First-principles data

crystal	space group	theory	result
triclinic Cs2H2O14P4Si	P-1	r2SCAN shifted to the HSE06 gap	principal refractive index at 589 nm (37° from b) 1.55; refractive index at 589 nm at 27° to the c axis 1.55; refractive index at 589 nm in a direction 41° from the a axis 1.57
Sr4BiI5	C2/m	r2SCAN+rVV10 shifted to the HSE06 gap	refractive index at 589 nm at 43° to the c axis 2.25; refractive index at 589 nm in a direction 27° from the a axis 2.28; refractive index for 589 nm light polarised parallel to the b-axis 2.45
monoclinic CeMgSe4Tl2	P2/m	r2SCAN+rVV10 shifted to the HSE06 gap	refractive index at 589 nm in a direction 49° from the a axis 3.31; refractive index for 589 nm light polarised parallel to the b-axis 3.40; refractive index at 589 nm at 31° to the c axis 3.78
tetragonal KLu(C2O4)2·4H2O	I41/a	r2SCAN+rVV10 shifted to the HSE06 gap	n⊥c (λ = 589 nm) 1.58; refractive index for 589 nm light polarised parallel to the c-axis 1.57